Formula	Space group	Case	Functional	Remark	Result
HfZr₄TiN₆ (hafnium zirconium titanium nitride)	P3m1	substitutional Mo impurity at the Zr site (site 1 of 4), 1 in 16	optB88-vdW	doubtful: it includes the strain energy of another functional's geometry	substitution energy 3.22 eV
intermetallic BaNiGa₃	I4mm	-	DFT-PBEsol	-	E_form -0.40 eV/atom
OsOF₃	Cmcm	freestanding sheet, 2 layers	optPBE-vdW	-	electron work function 7.90 eV
intermetallic CrZn₄	I4/m	(110) facet, 12.6 Å film	MACE-MPA-0 (machine-learned potential)	-	E_surf 0.90 J/m^2
intermetallic La₃Al₂Ga₂	Immm	-	DFT (r2SCAN)	-	volume 27.3 Å³ per atom
Mg7Au	Fm-3m	Ca substituting for Mg (next to 12 Mg), 1 in 56	PET-OMat-S (machine-learned potential)	-	substitution energy 0.71 eV
Cs2CdPb	Cmcm	-	evGW0@r²SCAN	-	calculated bandgap 0.87 eV
TiVC (titanium vanadium carbide)	R3m	(112̄0) facet, 4.5 Å film	DFT-PBEsol	-	N(E) within ~0.2 eV of EF 0.949 states/eV per atom
intermetallic Sr₃YZn₄	P4/mmm	(110) facet, 13.2 Å film	DFT (r2SCAN)	-	N(E) within ~0.2 eV of EF 0.816 states/eV per atom
VCo3	Pm-3m	Pb substituting for Co, 1 in 24	DFT (r2SCAN)	-	N(E) within ~0.4 eV of EF 0.817 states/eV per atom
SrMg4	I4/m	(110) surface, 10.2 Å film	DFT-PBEsol	-	E_surf 0.69 J/m^2
NbSi	P213	(001) surface, 10.0 Å film	hybrid DFT (HSE06)	-	calculated bandgap 0.00 eV